## gamma-indium(II) selenide in R3m, at 1.5 GPa
PBE+D3(BJ) results
remark: without LO-TO splitting
highest phonon wavenumber at q = 0 (without LO–TO splitting): 230 cm^-1
experiment: InSe (γ (3R), R3m) at ambient pressure: highest zone-centre phonon 225 cm⁻¹ (single crystal, A1 nonpolar mode, Raman scattering)

## triiron silicide (Fe₃Si) in Fm3̄m
MACE-MPA-0 (machine-learned potential) results
remark: without LO-TO splitting
highest phonon wavenumber at q = 0 (without LO–TO splitting): 293 cm^-1